First-principles data

r2SCAN gives Nb2Pt3(001) (space group Immm) (14.2 Å film) a mean nearest-neighbour distance of 2.758 Å, a z_max − z_min of the slab's atomic positions of 12.64 Å and a shortest interatomic distance of 2.741 Å.

PBEsol predicts that SrAl2TiO6(100) (space group C2/c) (7.8 Å film) has a mean nearest-neighbour distance of 1.847 Å, a z_max − z_min of the slab's atomic positions of 6.202 Å and a shortest interatomic distance of 1.743 Å.

HSE06 gives beryllium diphosphide(001) (space group P2_1/c) (10.3 Å film) a mean nearest-neighbour distance of 2.104 Å, a z_max − z_min of the slab's atomic positions of 9.655 Å and a shortest interatomic distance of 2.050 Å.

PBEsol gives ScCoFeGe2(100) (space group I-4m2) (3.9 Å film) a mean nearest-neighbour distance of 2.352 Å, a z_max − z_min of the slab's atomic positions of 3.614 Å and a shortest interatomic distance of 2.307 Å.

r2SCAN predicts that Zr5Ni2(100) (space group C2/c) (7.6 Å film) has a mean nearest-neighbour distance of 2.498 Å, a z_max − z_min of the slab's atomic positions of 6.380 Å and a shortest interatomic distance of 2.466 Å.

HSE06 gives the (100) surface of Cs2PdHgCl6 (space group I4/mmm) (14.8 Å film) a mean nearest-neighbour distance of 2.567 Å, a z_max − z_min of the slab's atomic positions of 14.19 Å and a shortest interatomic distance of 2.286 Å.

r2SCAN gives SrIrGaO6(11-20) (space group P312) (7.7 Å film) a mean nearest-neighbour distance of 1.892 Å, a z_max − z_min of the slab's atomic positions of 8.068 Å and a shortest interatomic distance of 1.686 Å.

r2SCAN gives the (11-20) surface of Sr6Pt2Au (space group P-31m) (11.1 Å film) a mean nearest-neighbour distance of 2.972 Å, a z_max − z_min of the slab's atomic positions of 9.801 Å and a shortest interatomic distance of 2.897 Å.

r2SCAN gives the (010) surface of CuIn3 (space group P21/m) (3.9 Å film) a mean nearest-neighbour distance of 2.861 Å, a z_max − z_min of the slab's atomic positions of 3.310 Å and a shortest interatomic distance of 2.856 Å.

r2SCAN predicts that the (010) surface of Mn3ReO6 (space group P21/c) (10.5 Å film) (remark: not the ground state; doubtful) has a mean nearest-neighbour distance of 1.922 Å, a z_max − z_min of the slab's atomic positions of 11.46 Å and a shortest interatomic distance of 1.690 Å.

r2SCAN gives the (110) surface of Ag7Al3 (space group Pmm2) (9.4 Å film) a mean nearest-neighbour distance of 2.758 Å, a z_max − z_min of the slab's atomic positions of 7.235 Å and a shortest interatomic distance of 2.670 Å.

r2SCAN gives Ti6CSb2(111) (space group Fm-3m) (19.1 Å film) a mean nearest-neighbour distance of 2.291 Å, a z_max − z_min of the slab's atomic positions of 17.28 Å and a shortest interatomic distance of 2.043 Å.